an O vacancy with added H near the interface of amorphous ZrO2 on amorphous Al2O3, 1.9 Å into the amorphous Al2O3 from interface 1
functional: HSE06
remark: one site in one model; a lower structure may be missing; the passivant doesn't stay bonded at the defect; not checked against measurements
energy released on binding a free H atom, with the defect in charge state +2 both before and after: -0.10 eV

m-hafnium dioxide, substitutional sulfur impurity at the oxygen site neighboring a substitutional carbon impurity at the oxygen site, charge -1, spin 1/2, on the O site with 4 Hf at a mean 2.20 Å and the O site with 3 Hf at a mean 2.08 Å, about C1 symmetry, nucleus: Hf with 6 O at 2.09 to 2.21 Å and 1 S at 2.42 Å, 4.55 Å from the atom with the most spin
functional: DD-PBE0 on HSE06 geometries
remark: this charge is never the stable one
spin-up minus spin-down electron count in the atom's Voronoi cell: 0.039 electrons

monolayer MoS₂ with top-side S vacancies at one per 16 top S sites, etch step SF4(g) → F (on 3 Mo) + SF3 (near the surface, with no covalent bond to it) (SF4 breaking its S-F bond), simulation cell of 1.40 nm²
functional: transition-state theory on RPBE//r2SCAN+rVV10
remark: not checked against measurements; the path was followed in a higher electronic state
log base 10 of the number of barrier crossings per second per open site from the gas at 25 °C and 1 Torr: -22.5
log base 10 of the number of barrier crossings per second per open site from the gas at 250 °C and 1 Torr: -12.0
log base 10 of the number of barrier crossings per second per open site from the gas at 600 °C and 1 Torr: -6.2

WSe₂ (2H polytype, P63/mmc) containing 6.7×10²⁰ Cl atoms per cm³ on 2.08% of its Se lattice sites, bulk layered host at its undoped r2SCAN+rVV10 lattice constants, regularly spaced neutral dopants, without spin-orbit effects
functional: HSE06 on r2SCAN+rVV10 geometries
remark: this method missed its lab check
calculated energy gap change of the dopant-free host with an equal number of excess electrons in a homogeneous neutralizing background: -0.016 eV

Mo(100) slab with a single Pd-for-Mo substitution at 4.6 Å depth
functional: rev-vdW-DF2
remark: this method missed its lab check on pure metals
substitution energy of Pd for Mo relative to bulk Pd and bulk Mo: 0.78 eV

wurtzite ZnO with 2.08% of the anions replaced by S, stress-free conditions, Zn₄₈O₄₇S computational cell, concerted polarization reversal of the whole cell via the layered hexagonal geometry
functional: r2SCAN
remark: the same calculation in r2SCAN+rVV10 missed its lab check; real films switch at far lower fields
intrinsic coercive field from the maximum slope of the switching path, forward: 19.8 MV/cm
ideal coercive field from the steepest point of the switching energy profile, backward: 19.9 MV/cm

Pt (Fm-3m), (465) surface, unreconstructed, vicinal to (111)
functional: LDA on rescaled PBEsol geometries
remark: not checked against measurements
E_vac − E_F: 5.9 eV
measured: Pt (Fm-3m): work function 5.3 eV (in vacuum)

zinc-blende GaAs (F-43m), Te on As's site next to interstitial H, charge 0, C3v symmetry, local vibrational mode: the 2nd highest of 2, a bend or wag of H across its bond to Ga, 2-fold degenerate
functional: RPBE at r2SCAN's lattice
harmonic mode frequency ω (64-site supercell, Brillouin zone sampled at one point): 735 cm^-1

Si2ON2 (Cmc21), K on Si's site
functional: DD-RSH-CAM
d_min(K–O), q = 0: 2.30 Å
Δr(K) from the lattice site, q = 0: 2.70 Å

Mg diffusion along the (11-21)[1-100] symmetric tilt grain boundary in hcp Ru
functional: RPBE
remark: the same calculation in r2SCAN missed its lab check
energy of Mg in the substitutional position above its ground-state configuration there: 0.00 eV
excess energy of the Mg_Ru–V_Ru defect complex over the most favorable Mg state there: 1.51 eV

Si dangling bond (backed by two Si and one O) with added O near the interface of HfSiO4 on Si(001), 0.6 Å from the bottom HfSiO₄/Si(001) interface (interface 2), on the Si side
functional: r2SCAN
remark: one site in one model; a nearby site is lower; a lower state of another sort isn't counted; the site was built around H, so may be tight; a lower structure may be missing; the passivant also bonds to other atoms; includes a wider rearrangement of the stack; not checked against measurements
energy released on binding a free O atom, with the defect in charge state -1 both before and after: 8.40 eV

a-GaZnO (Ga:Zn = 5:1), O atom (bonded to 4 Ga; 3.81 Å from the defect) at an O vacancy holding one H (charge +1; as H on metal; the missing O was bonded to 3 Ga; nearest metals Ga at 1.9 Å, Ga at 2.0 Å, Ga at 2.1 Å, Ga at 3.0 Å and Ga at 3.5 Å)
functional: r2SCAN
remark: not checked against measurements; a learned potential made the glass; without the cell's charged background, about 0.2 eV higher per unit of positive charge; with the core hole its sign may differ
initial-state ΔBE(O 1s) vs. the O mean in the defect-free film: 0.69 eV
initial-state contribution to the O 1s binding energy shift, referenced to the same atom with no defect present: 0.25 eV

4H-SiC (P63mc), C on Si's site next to P on Si's site, 4H polytype, charge 0, spin 1/2, on the quasi-cubic site of Si and the quasi-cubic site of Si, about C1 symmetry, nucleus: Si with 4 C at 1.88 to 1.93 Å, 3.03 Å from the atom with the most spin
functional: HSE06
remark: this charge is never the stable one; the isotropic part lacks core polarization
²⁹Si principal hyperfine coupling constant (smallest in magnitude): -20.6 MHz
²⁹Si hyperfine parameter A_2 (principal values ordered by magnitude): -21.4 MHz
²⁹Si A-tensor eigenvalue of greatest magnitude: -25.9 MHz

Al(CH3CH(CH2)CH3)3 adsorbed on Al-terminated RuAl(100) precovered with 1.2 dmbd per nm², 1.61 nm² cell, dmbd: 2,3-dimethylbutadiene
functional: optB88-vdW//rev-vdW-DF2
remark: the same calculation in rev-vdW-DF2 missed its lab check on clean surfaces; it binds differently on the clean surface
coverage-induced change in adsorption energy from the clean surface (positive if weaker): 0.39 eV

amorphous In-Ga-Zn oxide (In:Ga:Zn = 4:2:3), O atom (bonded to 2 In and 1 Ga; 3.72 Å from the defect) at an O vacancy holding one H (charge -1; as H on metal; the missing O was bonded to 3 In and 1 Zn; nearest metals In at 2.0 Å, In at 2.0 Å, Zn at 2.3 Å, In at 2.7 Å and Zn at 3.2 Å)
functional: r2SCAN
remark: such values missed their lab check; a learned potential made the glass; it may ionize in a larger cell; metals trap two of the electrons, and in HSE06 such forms are almost never as stable as charge +1
¹⁷O quadrupolar coupling constant C_Q: 5.11 MHz
electric field gradient asymmetry parameter: 0.13

gas-phase dissociative electron attachment e⁻ + IrCp(vtms)(CO) → IrCp(CO)⁻ + SiMe3(vinyl), vtms: vinyltrimethylsilane
functional: PBE0-D3(BJ)//ωB97X-D3(BJ)
remark: not checked against measurements
thermodynamic threshold energy at 0 K: 1.24 eV

pristine copper (111) substrate, Mo atom (in Cl2MoO; bonded to O and 2 Cl, and to 4 Cu of the surface) of the adsorbed product of the step MoO2Cl2 → MoOCl2* + O*, θ = 1.14 nm⁻²
functional: PBEsol ΔSCF on r2SCAN+rVV10 geometries
remark: not checked against measurements; not fully relaxed in its magnetic state; the product may have lower forms; less sure for a transition metal in a compound
vacuum-referenced Mo 3d5/2 binding-energy shift (work function of the adsorbate-free surface added) vs. gas-phase MoO₂Cl₂ (Mo bonded to 2 O and 2 Cl): -5.37 eV

transition state for diffusion of N into the Si-terminated hexagonal MoSi2(10-11) surface, 5.6 at./nm² of adsorbed N (4 per simulation cell), path linking the weakest-bound atom's most stable surface and subsurface (to 2.15 Å depth) sites, others as surface spectators
functional: rev-vdW-DF2
remark: the layer reconstructs the surface, and other reconstructions may be lower; a whole plane shifted sideways, so it may depend on the slab's size; the saddle leads to a state with another adatom moved
vibrational wavenumber of N in the frozen host (lower of two modes normal to the path): 491 cm^-1
N vib. freq. (fixed host, higher of 2 modes ⊥ to path): 793 cm^-1

GaN (gallium mononitride), interstitial hydrogen neighboring a substitutional sulfur impurity at the nitrogen site, spin magnetic moments of 0 and 1 μB in charge states +2 and +1, respectively
functional: HISS
remark: one charge is never the lowest (negative U); the pair isn't bound at some charges; such values missed their lab check
vertical defect-to-conduction-band transition energy, initial charge +1: 1.69 eV
vertical emission energy for radiative hole capture at charge state +1: 2.37 eV

PbZrO3 (Pbam), Ag on Zr's site
functional: r2SCAN with HSE06 band edges
remark: such peaks were too low in GaN
peak emission energy E_em for electron capture at charge -2 (if radiative): 1.39 eV

hydroxylated m-ZrO₂(1̄11) at a bridging OH coverage of 4.5 nm⁻², surface Zr atom (bonded to 6 O, and to O of the adsorbate; 1.3 Å below the adsorbate-free surface's top heavy atom) beside the adsorbed product of the step O-Hf(NMe2)3* + H2O → O-Hf(NMe2)2(OH)* + HNMe2 (earlier: Hf(NMe2)4 binds at O-H and loses NMe2 as HNMe2), θ = 0.75 nm⁻²
functional: r2SCAN ΔSCF on r2SCAN+rVV10 geometries
remark: its lab check passed, but had no case like this; the product may have lower forms; less sure for a transition metal in a compound
initial-state part of BE(Zr 3d5/2) − BE(substrate Zr 3d5/2): 0.19 eV

an extra Co atom in phosphosilicate glass with one P to eight Si, charge -1, Fermi level at mid-gap, mean over cells' lowest sites
functional: DD-PBE0 on r2SCAN geometries
remark: not checked against measurements; the glass is a bond-switching model
solution energy with a gas-phase Co atom as reference: 1.34 eV

vapor-phase conversion of IrCl₃ and SiH₂I₂ into IrCl₂I and SiH₂ClI by exchange of ligands
functional: PW6B95-D3(BJ)//ωB97X-D3(BJ)
remark: not checked against measurements; strong spin-orbit coupling is left out
H(products) − H(reactants) at 298 K: -69.8 kJ/mol

non-crystalline GeSe, reaction Ge-Ge + NH3 → Ge-NH2 + H-Ge of one molecule with one Ge-Ge bond, d(Ge–Ge) = 2.6 Å for a single typical bond, attacked Ge: 3 Se, 1 Ge, leaving Ge: 2 Se, 1 Ge, at 94/103° to the bond
functional: r2SCAN on r2SCAN+rVV10 geometries
remark: barely checked against measurements; a learned potential made the glass; other bonds change too; probably about 0.2 eV too low, to judge by coupled cluster on molecules; includes the molecule's move from another atom, where it may react more easily; the attacked bond doesn't fully break
E_a (from the molecule's lowest state next to the bond): 1.93 eV